Calculated properties

Ti3Hf2C2N3 (space group Imm2) by WC → mean density of states in a window of roughly ±0.2 eV centred on EF 0.345 states/eV per atom
cubic perovskite europium(II) titanate by rSCAN (remark: doubtful) → mean density of states in a window of roughly ±0.2 eV centred on EF 0.657 states/eV per atom, near-EF spin polarization 73.65 %
MoNi2 (space group I4/mmm) by WC → mean density of states in a window of roughly ±0.2 eV centred on EF 0.777 states/eV per atom, average vF 1.817 10⁵ m/s
L21 LuCu2In, 5 GPa by GGA-PBEsol → mean density of states in a window of roughly ±0.2 eV centred on EF 0.338 states/eV per atom, average vF 7.004 10⁵ m/s
TiRh (space group Pm-3m), in the unit cell of MnRh by GGA-PBEsol → mean density of states in a window of roughly ±0.2 eV centred on EF 1.286 states/eV per atom, average vF 3.687 10⁵ m/s, elastic constant C11 227.2 GPa, elastic constant C12 322.1 GPa, elastic constant C44 89.95 GPa
LaPt5 (space group P6/mmm), +1.6% uniaxial deformation along [1-100] by rSCAN (remark: doubtful) → mean density of states in a window of roughly ±0.2 eV centred on EF 0.704 states/eV per atom
IrTe2 (iridium ditelluride) (space group P-3m1), +2.25% uniaxial deformation along [11-20] by LDA (VWN) → mean density of states in a window of roughly ±0.2 eV centred on EF 0.573 states/eV per atom, average vF 5.933 10⁵ m/s
hafnium indium carbide MAX phase (space group P63/mmc) by GGA-PBE → mean density of states in a window of roughly ±0.2 eV centred on EF 0.244 states/eV per atom
Nb6GaSn (space group Pm-3) by GGA-PBEsol (remark: doubtful: the k-mesh, or the interpolation on it, may be too coarse) → mean density of states in a window of roughly ±0.2 eV centred on EF 1.572 states/eV per atom
In2Cu (space group I4/mcm), at 20 GPa by PBE+D3(BJ) → mean density of states in a window of roughly ±0.2 eV centred on EF 0.311 states/eV per atom, enthalpy relative to the Fm-3m phase -148.2 meV/atom
NbMnSi2 (space group Pmn21) by DFT-LDA → mean density of states in a window of roughly ±0.2 eV centred on EF 0.645 states/eV per atom, near-EF spin polarization -1.00 %, maximum site-projected spin moment 1.026 Bohr magnetons
NbN (niobium(III) nitride) (space group Fm-3m), in the unit cell of HfN by GGA-PBE → mean density of states in a window of roughly ±0.2 eV centred on EF 0.547 states/eV per atom